| compound | symmetry | case | functional | remark | result |
|---|---|---|---|---|---|
| bare (111) face of copper | - | reaction Ru(EtCp)2 → C14H17Ru* + H* (by C-H scission; Ru(EtCp)2 = bis(ethylcyclopentadienyl)ruthenium) at a full inhibitor layer of benzotriazole (bound by benzotriazole → C6H4N3* + ½ H2; 4.7 per nm²), less one molecule per cell,, cell footprint 1.48 nm², gas pressure set to 10 Pa | transition-state theory on optB88-vdW//r²SCAN+rVV10 | not checked against measurements; the inhibitors move aside, over an unknown barrier; with estimated vibrations | Arrhenius activation energy of the reaction from the adsorbed state (250 °C) 2.45 eV; log10 of the rate constant of the reaction from the adsorbed state in s⁻¹ (250 °C) -9.7; log10 of the reverse rate constant in s⁻¹ (250 °C) 8.5; log10 of the reaction probability per collision (250 °C) -21.5 |
| bare (110) face of molybdenum | - | reaction Mo(PhEt)2 → Mo(PhEt)* + PhEt* (Mo(PhEt)2 = bis(ethylbenzene)molybdenum) at a full inhibitor layer of acetylacetone (enol) (bound by Hacac → C5H7O2* + ½ H2; 3.3 per nm²), less one molecule per cell,, 1.54 nm² surface unit cell | optB88-vdW//r²SCAN+rVV10 | not checked against measurements; from a constrained structure, not a true saddle; the top may be a constrained point on the way into the layer | transition-state energy (relative to the separated reactants) 2.08 eV; shift of the transition-state energy by the inhibitor (inhibited less uninhibited surface, each at its best site) 5.01 eV |
| aminated monoclinic HfO2(001), with 3.8 bridging NH2 and 3.8 bridging OH per nm², after replacing 0.9 NH2 per nm² by Br | - | surface unit cell of 1.05 nm² | HSE06//r²SCAN+rVV10 | a rebuilt layer, which a real surface needn't reach; the starting surface has a lower form | highest occupied level of the slab (relative to vacuum) -6.34 eV; lowest unoccupied level of the slab (relative to vacuum) -1.08 eV |
| a free-standing (011) film of 8 cation layers cut from monoclinic (P21/c) Hf0.5Zr0.5O2 | - | Hf and Zr in alternate planes, with 2 × (O replaced by 2 F) on each face per 38 Å² cell | r²SCAN+rVV10 | the same calculation in HSE06 missed its lab check; the k-mesh can miss a band edge | ionisation energy (from the bulk band edge, mean of both faces) 9.66 eV |
| the reaction SiCl2I* → SiCl2* + I* on Si-terminated PtSi(011) (axes b < a < c) | - | - | r²SCAN+rVV10//rev-vdW-DF2 | not checked against measurements | reaction energy (each species adsorbed separately) -0.42 eV |
| loss of Cl⁻ from CoCl2(NH2) on gas-phase electron attachment to leave neutral CoCl(NH2) | - | - | r²SCAN-D4//ωB97X-D3(BJ) | not checked against measurements; an electronic state is unsure | thermochemical threshold energy at 0 K -0.71 eV |
| InAs | - | interstitial Si, net charge +2 e | DFT (r2SCAN) | the host's gap nearly or wholly closes in this functional | on-site force constant of Si (in any direction) 5.1 eV/Å² |
| reactant complex of the gas-phase reaction MoH2Cp2 + cyclo[OSiH2OSiH2OSiH2OSiH2] → MoH(OSiH2OSiH2OSiH2OSiH3)Cp2 | - | singlet; second reactant: a molecular model of a siloxane ring of four Si; surface modeled: silica | ωB97X-D3(BJ) | - | entropy at 298 K and 1 bar relative to the separated reactants -177.6 J/(mol K); total Hirshfeld charge on the first reactant's atoms 0.04 e |
| O-precovered Ru(0001) (0.25 ML, hcp sites, 2×2) | - | surface Ru atom (bonded to H and 9 Ru; 1.2 Å below the adsorbate-free surface's top heavy atom; one of 2 alike) beside intact adsorbed 3-hexyne, coverage 0.99 × 10¹⁴ cm⁻² | r²SCAN on r²SCAN+rVV10 geometries | - | Bader charge of Ru (ground state) 0.05 e; Bader charge of Ru (with the core hole, counting its charge) -0.23 e |
| an isolated pair of neutral Mn and Pb atoms | - | lowest electronic state found, head-on collision, by centre-of-mass energy | scalar-relativistic MP2 | not checked against measurements; lacks spin-orbit coupling, which matters here | distance of closest approach (at 1 eV) 2.145 Å; distance of closest approach (at 3 eV) 1.986 Å; distance of closest approach (at 10 eV) 1.734 Å; distance of closest approach (at 30 eV) 1.464 Å; distance of closest approach (at 100 eV) 1.162 Å |
| OH-terminated a-WO3 (4.1 OH/nm²) as a model for tungsten native oxide | - | reaction O-H* + Ru(tmm)(CO)3 → O-Ru(CO)3(tmm·H)* (Ru(tmm)(CO)3 = tricarbonyl(trimethylenemethane)ruthenium) at a full inhibitor layer of butylphosphonic acid (bound by BuPO3H2 + OH* → PC4H10O3* + H2O; 1.4 per nm²), cell footprint 1.46 nm², gas pressure set to 10 Pa | transition-state theory on rev-vdW-DF2//r²SCAN+rVV10 | not checked against measurements; one patch of a glass that a learned potential made; the product can fall back, so it assumes a further step that takes 1 s; with estimated vibrations | log10 of the net rate per site in s⁻¹, ignoring competing reactions (150 °C) -6.9; log10 of the net rate per site in s⁻¹, ignoring competing reactions (250 °C) -8.2; log10 of the net rate per site in s⁻¹, ignoring competing reactions (350 °C) -9.1 |
| HfO2 (polar orthorhombic, Pca2_1) co-doped with Y on 3.12% and Sc on 3.12% of cation sites, with charge-compensating vacancies on 1.56% of the O sublattice | - | stress-free, Hf30YScO63 SQS supercell, one configuration | DFT (PBEsol) | not checked against measurements | lattice constant a 5.231 Å; lattice constant b 5.028 Å; lattice constant c 5.063 Å |
| an interstitial O2 molecule in amorphous In-Ga-Zn oxide (In:Ga:Zn = 1:4:1) | - | at a site beside a void where it rests at charge 0 as a triplet O2 molecule, with O bonded to Zn at 2.44 Å, and O bonded to no metal | HISS | a learned potential made the glass; not checked against measurements, and a related check on crystals missed; one site in one model | transition level below conduction band (0/-2) 1.38 eV; transition level below conduction band (0/-1) 1.05 eV; transition level below conduction band (-1/-2) 1.71 eV |
| SiI3CH2CHCH2 adsorption on Ni-terminated δ-Ni2Si(100), axes ordered b < a < c | - | - | detailed balance with unit sticking on optB88-vdW//rev-vdW-DF2 | the same calculation in rev-vdW-DF2 missed its lab check on binding energies; some starts fell apart, so it may be short-lived | log10 of the desorption rate constant in s⁻¹ (200 °C) -5.7; log10 of the desorption rate constant in s⁻¹ (300 °C) -1.3; log10 of the desorption rate constant in s⁻¹ (400 °C) 1.8 |
| one Cs atom on free-standing graphene with a divacancy whose 4 rim atoms are replaced by N | - | - | HSE06+rVV10 on r²SCAN+rVV10 geometries | not checked against measurements | barrier to pass through the sheet from where it lands 8.43 eV |
| amorphous In2O3 | - | O atom (neighbours In at 2.11 Å (which has 5 O), In at 2.26 Å (5 O), In at 2.26 Å (5 O), In at 2.62 Å (6 O); 2.75 Å from the defect) at an O vacancy (charge 0; the missing O was bonded to 3 In; nearest metals In at 1.5 Å, In at 2.0 Å, In at 2.3 Å, In at 3.4 Å and In at 3.6 Å), broadening width 1 eV, energies corrected to reproduce the experimental peak in ZnO | r²SCAN with half a core hole | such values missed their lab check; a learned potential made the glass; it may ionize in a larger cell | onset of the O K-edge absorption (where the cross-section reaches 0.25 Mb) 530.59 eV; centroid of the O K-edge absorption (over 528 to 548 eV) 537.67 eV; peak energy of the O K-edge absorption (1st of 4 peaks) 532.6 eV; peak energy of the O K-edge absorption (2nd of 4 peaks) 535.2 eV; peak energy of the O K-edge absorption (3rd of 4 peaks) 537.2 eV; peak energy of the O K-edge absorption (4th of 4 peaks) 543.9 eV |
| H-free amorphous silicon oxycarbide with 9 at.% C (Si42C10O64 model) | - | one NH3 molecule | transition-state theory on PBE0-D3(BJ) on r²SCAN+rVV10 geometries | not checked against measurements; the glass is a bond-switching model; may hold only below about 10^-3 Pa; for the intact gas, which may also react with the glass; uncertain by an order of magnitude or more; a real film may be far more permeable; in some cells a lower path may be missing | log10 of the permeability in mol/(m s Pa) (dilute gas, 25 °C, median over 5 cells) -21.1 |
| TiO2 (anatase, 8 f.u. cell, 1 C in place of Ti) | - | stress-free, space group P1, the ideal anatase cell's axes a ≤ b, single domain at 0 K and fixed strain | r²SCAN+rVV10 with PBEsol's Born charges and ε∞ | this method missed its lab check; the cell is polar, so this may be a frozen ferroelectric's response | permittivity between fields of ±1 MV/cm (along b) 41.1; polarization induced by 1 MV/cm (along b, in the stiffer sense) 3.39 μC/cm²; energy density stored at 1 MV/cm (along b, in the stiffer sense) 1.66 J/cm³; polarization induced by 1 MV/cm (along b, in the softer sense) 3.71 μC/cm²; energy density stored at 1 MV/cm (along b, in the softer sense) 1.88 J/cm³ |
| a-InGaZnO4 (cooling rate 3 K/ps) | - | O atom (bonded to 1 In, 1 Ga and 1 Zn at 1.85 to 2.08 Å), quenched structure 7, no defects | LAK on r²SCAN geometries | such values missed their lab check; a learned potential made the glass | quadrupole coupling C_Q of ¹⁷O 3.41 MHz |
| amorphous multicomponent oxide with In, Ga and Zn cations in a mole ratio of 1:3:6 | - | In atom (neighbours O at 2.11, 2.14, 2.18, 2.22, 2.23 and 2.30 Å; nearest metal Zn at 3.13 Å; 2.89 Å from the defect) at interstitial H (charge +1; as a hydroxyl; nearest metals Ga at 2.3 Å, Zn at 2.5 Å, In at 2.6 Å, In at 2.9 Å and Ga at 2.9 Å) | DFT (r2SCAN) | such values missed their lab check, which had only other elements; a learned potential made the glass | quadrupole coupling C_Q of ¹¹⁵In -188 MHz; field-gradient asymmetry η 0.37 |
| quartz (SiO2) | P3221, No. 154 | native O interstitial adjacent to interstitial H, charge 0, spin 1/2, about C1 symmetry, nucleus: Si with 4 O at 1.59 to 1.63 Å, 3.14 Å from the atom with the most spin | r²SCAN on HSE06 geometries | - | net spin on the atom (in its Voronoi cell) 0.001 electrons |
| W(110) (clean surface) | - | ordered monolayer of the phosphonic acid C8H19O3P (R-PO(OH)2 → RPO3H* + ½ H2, R = octyl), Γ = 4.72 molecules nm⁻², 1/cell | rev-vdW-DF2 | - | number of gauche bonds in the tails 0 per cell; mean number of bonds to the surface 3 per molecule; mean bond length from the molecule's O to the surface's W 2.27 Å |
| amorphous Al2O3 surface bearing 7.2 OH groups per nm² | - | bis(cyclopentadienyl)dihydridomolybdenum adsorbed on a full inhibitor layer of aniline (bound by aniline + OH* → C6H6N* + H2O; 4.5 per nm²), less one molecule per cell,, cell footprint 1.11 nm², gas pressure set to 10 Pa | transition-state theory on optB88-vdW//r²SCAN+rVV10 | not checked against measurements; one patch of a glass that a learned potential made; the slab has a lower form; with estimated vibrations | log10 of the equilibrium fractional coverage by the intact molecule, ignoring reactions (250 °C) -6.0 |
| TiAl3-type TaPd3 | - | crystal structure from r2SCAN | r²SCAN + spin-orbit coupling + Boltzmann transport with a constant mean free path | not checked against measurements | transverse orbital magnetoresistance Δρ/ρ (averaged over three axes, with field times mean free path at 100 T nm) 0.26 %; transverse orbital magnetoresistance Δρ/ρ (averaged over three axes, with field times mean free path at 1000 T nm) 15 %; longitudinal orbital magnetoresistance Δρ/ρ (averaged over three axes, with field times mean free path at 100 T nm) 0.19 %; longitudinal orbital magnetoresistance Δρ/ρ (averaged over three axes, with field times mean free path at 1000 T nm) 13 % |